Calculated properties

When CsGdS4 (P4/nbm) is calculated with HSE06, the ΔH_f is -1.34 eV/atom. We ran r2SCAN on TiFe5 (Cmmm) and found that its ΔH_f is -0.08 eV/atom. We ran r2SCAN on CaNiN (P42/mmc) and found that its ΔH_f is -0.76 eV/atom. When Nb3Tc2 (I4/mmm) is calculated with r²SCAN+rVV10, the ΔH_f is -0.36 eV/atom. When NbV2P (P42/n) (no spin) is calculated with r2SCAN, the ΔH_f is -0.71 eV/atom. When corundum-type Mg4Ta2O9 is calculated with r2SCAN, the ΔH_f is -3.11 eV/atom. When K2NaAlP2 (Ibam) is calculated with r2SCAN, the ΔH_f is -0.71 eV/atom. We ran r²SCAN+rVV10 on CON6 (Pnma) and found that its ΔH_f is 0.31 eV/atom.